At the HSE06 level, RbNa4Ag3F12 [Im-3] shows a calculated energy gap of 0.00 eV.

According to r2SCAN, Pt4Au2Si7 [C2/m] has a ΔEf of -0.40 eV atom⁻¹.

According to r2SCAN, Zr2Rh3Zn2 [C2/m] has an imaginary part of the interband dielectric function at 0.5 eV of 36, an imaginary part of the interband dielectric function at 0.75 eV of 37, an imaginary part of the interband dielectric function at 1 eV of 27, an imaginary part of the interband dielectric function at 1.25 eV of 28, an imaginary part of the interband dielectric function at 1.5 eV of 25 and an imaginary part of the interband dielectric function at 2 eV of 19.

At the r²SCAN+rVV10 level, VMoSe2S2 [P-6m2] shows a Drude plasma frequency of 0.74 eV, an RMS Fermi velocity of 1.51 ×10⁵ m/s, an electrical resistivity times electron MFP of 153 ×10⁻¹⁶ Ω m², a smallest intraband plasma frequency of 0.40 eV, a largest intraband plasma frequency of 0.87 eV and a ρλ product along the best axis of 111 ×10⁻¹⁶ Ω m².

At the r²SCAN+U level, SrAlCr2O8 [Cm] shows a magnitude of the Al quadrupole coupling constant of 1.22 MHz and a highest-frequency Al NQR line of 0.365 MHz.

According to r2SCAN, Rh2SnP [Pmmn] has a bulk elastic modulus of 167 GPa.

At the r2SCAN level, Ni8In2Bi [P4/mmm] shows a net spin moment of 0.00 Bohr magnetons per atom.

At the r²SCAN+rVV10 level, La4Sb2PSe [P2/m] shows a bare Drude plasma energy of 3.12 eV, a lowest plasmon frequency of 0.90 eV, a width of the transparency window above the plasmon of 0.17 eV, a solar absorptance of an opaque sample of 65 %, a visible light transmittance of a 10 nm film of 47 % and a width of the hyperbolic region of 0.00 eV.

According to r²SCAN+rVV10, La4Bi2AsSe [P2/m] has a bulk elastic modulus of 63 GPa.

At the r2SCAN level, YRhZn11 [C2/m] shows a mean net atomic charge of Y from Bader analysis of 1.66 e, a mean net atomic charge of Rh from Bader analysis of -0.95 e and a mean net atomic charge of Zn from Bader analysis of -0.06 e.

At the HSE06 level, Y3PS2 [Immm] shows a calculated energy gap of 0.00 eV.

At the r2SCAN level, RhCu2Sn4 [R-3m] shows a Rh–Cu nearest-neighbor distance of 2.60 Å, a Cu–Sn nearest-neighbor distance of 2.65 Å and a Rh–Sn nearest-neighbor distance of 2.71 Å.

According to r²SCAN+rVV10, C2H12ClNNa2O8P2 [P2_1/m] has an elastic stiffness constant C44 of 17.6 GPa, an elastic stiffness constant C55 of 10.2 GPa, an elastic stiffness constant C66 of 14.6 GPa, an elastic stiffness constant C15 of -2.7 GPa, an elastic stiffness constant C25 of -0.5 GPa and an elastic stiffness constant C35 of 2.6 GPa.

According to r2SCAN, Al9Si2O16(BO3) [Cm] has a c-axis hole effective mass of 5.3 mₑ and a hole effective mass along the b axis of 11 mₑ.

At the r²SCAN+rVV10 level, RbFe2Se3 [Cmcm] shows an elastic stiffness constant C44 of 8.3 GPa, an elastic stiffness constant C55 of 19.4 GPa and an elastic stiffness constant C66 of 13.5 GPa.

At the r2SCAN level, CaCoAgGe [P4/nmm] shows a Vzz(Ca) of -1.50 ×10²¹ V/m², a Ca-site field-gradient asymmetry parameter of 0.00, a magnitude of the Ca quadrupole coupling constant of 1.48 MHz, a highest-frequency Ca NQR line of 0.317 MHz, a Vzz(Co) of -1.57 ×10²¹ V/m² and a Co-site field-gradient asymmetry parameter of 0.00.

According to r2SCAN, BaAuAl2 [R-3m] has a L* value of 67, a CIELAB a* of 6, a CIE b* of -2 and a CIELAB chroma of 6.

According to r²SCAN+U+rVV10 shifted to the HSE06 gap, NaAgMoBr6 [P-31c] has a long-wavelength index of refraction of 2.35, a high-frequency dielectric constant ε∞ of 5.54, an optical constant n at 589 nm of 1.88, a static electronic birefringence of 0.164, a 589 nm birefringence of 0.572 and a direct optical absorption onset E_onset at 1 μm⁻¹ of 1.16 eV.

At the r2SCAN level, RbLiLu2O4 [Cmcm] shows a volume of 13.8 Å^3/atom.

At the r²SCAN+rVV10 level, Y6AsTe5 [C2/m] shows an yttrium 4d density of states at the Fermi energy per eV per yttrium atom of 0.81, an arsenic 4s density of states at the Fermi energy per eV per arsenic atom of 0.003, an arsenic 4p density of states at the Fermi energy per eV per arsenic atom of 0.033, a tellurium 5s density of states at the Fermi energy per eV per tellurium atom of 0.005 and a tellurium 5p density of states at the Fermi energy per eV per tellurium atom of 0.066.

At the r2SCAN level, skutterudite CeRu4Sb12 shows a N(EF) including spin-orbit coupling of 0.33 per eV per atom.

According to r2SCAN, Ca2Rh5B2Bi [P4/mbm] has a product of resistivity and electron mean free path along the least favourable axis of 29.1 ×10⁻¹⁶ Ω m².

According to r2SCAN, Sr2InZrS5 [Cmc2_1] has a density of 4.23 g/cm3.

At the r²SCAN+rVV10 level, C5H6N4O [P2_1/c] shows a Vzz(O) of 19.8 ×10²¹ V/m², an O-site field-gradient asymmetry parameter of 0.61, a magnitude of the O quadrupole coupling constant of 12.3 MHz and a highest-frequency O NQR line of 3.46 MHz.